Computed values

Q: What does r2SCAN+rVV10 give for the reaction O-Hf(NEtMe)3* + N2H4 → O-Hf(NEtMe)2(NHNH2)* + HNEtMe (co-reactant's ligand exchange; following O-H* + Hf(NEtMe)4 → O-Hf(NEtMe)3* + HNEtMe; the grafted Hf is bonded to one O and one OH of the surface) on α-cristobalite SiO2(101) with 4.9 single silanols per nm² (1.63 nm² cell) (remark: other bonds change too)?
A: The ΔE_ZPE of the overall reaction, from separated reactants to separated products is 0.09 eV.

Q: What does r2SCAN+rVV10 give for the reaction BCl3(g) → BCl2* + Cl* (dissociative adsorption) at the two atoms of one dimer (bare Ge and bare Ge) on Si(001)-(2×1) with all other surface sites capped by H (2.36 nm² supercell)?
A: The ΔZPE of reaction (separated reactants → product) is 0.02 eV.

Q: What does r2SCAN+rVV10 give for the reaction GeH3* → GeH2* + H* (decomposition of an adsorbed fragment; the group's H moves to a surface Si atom that is two bonds from its site, and its Ge atom bonds to a surface Si atom that is bonded to its site) at the two atoms of one dimer (Si-GeH3 and Si-H) on otherwise clean Si(001)-2×1 with its in-plane lattice constant strained by +3.0% (2.51 nm² supercell) (remark: a bare dimer is flat rather than buckled in some state; on this stretched face a flat dimer may be lower; the path was followed in a higher electronic state)?
A: The zero-point vibrational contribution to the energy of reaction is 0.01 eV.

Task: estimate the r2SCAN+rVV10 result for the etch step *CuBr + *Br → CuBr2(g) (the Cu is an adatom, and takes Br from the terrace) on Cu(111) with 1.1 Br/nm² on the terrace (0.88 nm² supercell) (remark: the open-shell product is less sure).
Answer: ΔZPE for the step to the separated products -0.02 eV

Q: What does r2SCAN+rVV10 give for the reaction NH2* + H* → NH* + H2(g) (elimination from an adsorbed fragment; the group's H leaves with the other site's H, and its N atom bonds to that site) at two bonded surface atoms (Ga-NH2 and N-H) on otherwise bare GaN(10-10) (1.32 nm² supercell)?
A: The zero-point vibrational contribution to the energy of reaction to the separated products is -0.32 eV.

Task: estimate the r2SCAN+rVV10 result for the reaction Cl* + H* → HCl(g) (recombinative desorption) at neighbouring atoms of two dimers in one row (Si-Cl and Si-H) on otherwise bare Si(001)-2×1 with one Ga atom in the nearest like top site that isn't bonded to the site (2.36 nm² supercell).
Answer: zero-point vibrational contribution to the energy of reaction to the separated products -0.09 eV

Q: What does r2SCAN+rVV10 give for the reaction Si-O + H2O → Si-OH + H-O of one molecule with one Si-O bond in MgSiO₃ glass (attack at Si with 4 O nearest neighbors, breaking a typical 1.62 Å bond to O, which has 1 Si and 2 Mg neighbors and bond angles of 98° and 130° with that bond) (remark: a learned potential made the glass; other bonds change too; the attacked bond doesn't fully break)?
A: The zero-point vibrational energy correction to the reaction energy (isolated molecule and bare glass as reactants) is 0.15 eV.

Task: estimate the r2SCAN+rVV10 result for the etch step CCl4(g) → CCl3 (on 2 Ru) + Cl (on 3 Ru), where the CCl3 is held only through its Cl, with no bond from its C to the surface (CCl4 breaking its C-Cl bond) on bare Ru(0001) surface (1.01 nm² supercell) (remark: a far lower form of the product probably exists).
Answer: ΔZPE of reaction (separated reactants → product) -0.06 eV